formula, case, functional, remark, result
alpha-cristobalite SiO2 (101) surface carrying 4.9 × 10¹⁴ single silanols/cm², "band of the antisymmetric Si-O stretch of O bonded to two Si (one mode per cell) at the reacting site before the step O-SiMe3* + InMe3 → O-InMe2* + SiMe4 (earlier: SiMe3(NMe2) binds at O-H and loses NMe2 as HNMe2), 1.6 nm² cell", PBEsol, such values missed their lab check in r2SCAN+rVV10, harmonic wavenumber 1055 cm-1
ZnO, "copper–aluminum defect pair (Cu_Zn–Al_Zn), charge 0, C1 symmetry, local vibrational mode: the 3rd highest of 7", r²SCAN, "its lab check passed, but had no case like this; the structure may be metastable in r2SCAN", harmonic wavenumber 673 cm-1
OH-terminated amorphous InGaZnO4 (6.9 OH nm⁻²), "band of the antisymmetric deformation of CH3 bonded to Ga (2 modes per cell) at the reacting site after the step O-GaMe2* + H2O → O-GaMe(OH)* + CH4 (earlier: GaMe3 binds at O-H and loses Me as CH4), 1.2 nm² cell", PBEsol, "such values missed their lab check in r2SCAN+rVV10; one small patch, and a learned potential made the glass; the product may have lower forms", harmonic wavenumber (intensity-weighted mean) 1383 cm-1
bare W(110), "band of the symmetric W-C stretch of C bonded to O and three W (mixed with the skeletal bend at C bonded to O and three W; one mode per cell) at the reacting site after the step Ru(dmbd)(CO)3 → Ru(dmbd)(CO)2* + CO* (dmbd = 2,3-dimethylbutadiene), 1.1 nm² cell", rev-vdW-DF2, such values missed their lab check in r2SCAN+rVV10; the product may have lower forms, harmonic wavenumber 521 cm-1
2H-MoS2, "titanium–oxygen defect pair (Ti_Mo–O_S), 2H polytype, at the measured lattice, charge 0, Cs symmetry, local vibrational mode: the 3rd highest of 4", PBEsol, may lie within the host's longitudinal optical band, harmonic wavenumber 480 cm-1
(0001) face of beta-Si3N4 carrying 6.0 NH2 sites and 6.0 NH sites per nm², "band of the symmetric C-H stretch of CH3 bonded to O (2 modes per cell) at the reacting site after the step N-H* + SiPh(OMe)3 → N-SiPh(OMe)2* + MeOH, 1.5 nm² cell", PBEsol, such values missed their lab check in r2SCAN+rVV10; the product may have lower forms, harmonic wavenumber (intensity-weighted mean) 2909 cm-1
GaN, "scandium–boron defect pair (Sc_Ga–B_Ga), charge +1, Cs symmetry, local vibrational mode: the 3rd highest of 8, mostly of atoms other than the defect's B", RPBE at r2SCAN's lattice, -, harmonic wavenumber 826 cm-1
clean Ru(0001) surface, "band of the symmetric Ru-Al stretch of Al bonded to C, O and three Ru (mixed with the skeletal bend at Al bonded to C, O and three Ru; motion of the slab's own bonds; one mode per cell) at the reacting site after the step AlMe2(OiPr) → AlMe(OiPr)* + Me*, 1.0 nm² cell", rev-vdW-DF2, such values missed their lab check in r2SCAN+rVV10; the product may have lower forms, harmonic wavenumber 292 cm-1